r2SCAN predicts that ZrHfO2 (space group Cm, No. 8) has a shear modulus of 132 GPa and a Young's modulus of 329 GPa. r2SCAN gives NiTm2BaO5 (space group P4/mbm, No. 127) a shear modulus of 89.3 GPa and a Young's modulus of 227 GPa. r2SCAN gives NaReN2 (space group P63/mmc) a shear modulus of 128 GPa and a Young's modulus of 315 GPa. r2SCAN predicts that sphalerite (zinc sulfide) has a shear modulus of 36 GPa and a Young's modulus of 93 GPa. Experiment gives it a shear modulus of 32.3 GPa (sphalerite, isotropic polycrystalline average) and a Young's modulus of 75 GPa (zincblende). r2SCAN gives layered RhLiO2 a shear modulus of 57.7 GPa and a Young's modulus of 151 GPa. r2SCAN predicts that La2ScInO6 (space group R3) has a shear modulus of 67 GPa and a Young's modulus of 172 GPa. r2SCAN predicts that TbBS3 (space group Pna21, No. 33) has a shear modulus of 31 GPa and a Young's modulus of 80 GPa. r2SCAN gives Na2SrO2 (space group P-3m1) a shear modulus of 44 GPa and a Young's modulus of 108 GPa. r2SCAN gives ZrGa2 (space group I4/mmm) a shear modulus of 47 GPa and a Young's modulus of 123 GPa. r2SCAN gives beta-gallium oxide (space group C2/m, No. 12) a shear modulus of 80 GPa and a Young's modulus of 208 GPa. As measured, it has a shear modulus of 88 GPa (β, single crystal) and a Young's modulus of 261 GPa (β, single crystal, nanomechanical resonators). r2SCAN gives tetragonal Ruddlesden-Popper Hf2Sr3O7 (space group I4/mmm, No. 139) a shear modulus of 86 GPa and a Young's modulus of 216 GPa. r2SCAN predicts that cubic barium fluoride has a shear modulus of 26 GPa and a Young's modulus of 67 GPa. Experimentally, it has a shear modulus of 25.5 GPa and a Young's modulus of 65.3 GPa (single crystal, in the (111) plane, from single-crystal elastic compliances). r2SCAN gives Rh2TaB (space group Pnma, No. 62) a shear modulus of 76 GPa and a Young's modulus of 210 GPa. r2SCAN predicts that PdF2-type magnesium fluoride has a shear modulus of 63 GPa and a Young's modulus of 160 GPa. When MgF2 (P42/mnm) is measured, the Young's modulus is 139 GPa. When MgF2 (tetragonal, P42/mnm) is measured, the shear modulus is 54.66 GPa. r2SCAN gives Rh2Al2ZnO7 (space group R3m, No. 160) a shear modulus of 90 GPa and a Young's modulus of 240 GPa. PBE in a virtual crystal gives unstrained W–20Mo–10Re a shear modulus of 150 GPa, a tetragonal shear modulus C′ of 159 GPa and a Peierls stress of 1.25 GPa. r2SCAN predicts that CuSr2O2Br (space group R-3m, No. 166) has a shear modulus of 20 GPa and a Young's modulus of 54 GPa. r2SCAN gives LiPaO3 (space group Pm-3m) a shear modulus of 56 GPa and a Young's modulus of 149 GPa. LDA gives Pd4SrRb (space group F-43m, No. 216) a shear modulus of 41 GPa and a Young's modulus of 107 GPa. r2SCAN+rVV10 predicts that Zr12P13Se11 (space group Pmm2, No. 25) has a shear modulus of 56 GPa and a Young's modulus of 145 GPa. r2SCAN gives MgTiO2 (space group P63/mmc) a shear modulus of 169 GPa and a Young's modulus of 400 GPa. r2SCAN gives CuBS2 (space group I-42d) a shear modulus of 69 GPa and a Young's modulus of 175 GPa. r2SCAN predicts that ScB6S4 (space group R-3) has a shear modulus of 70 GPa and a Young's modulus of 172 GPa. r2SCAN gives Sn3Tl2O7 (space group P-1, No. 2) a shear modulus of 18 GPa and a Young's modulus of 49 GPa.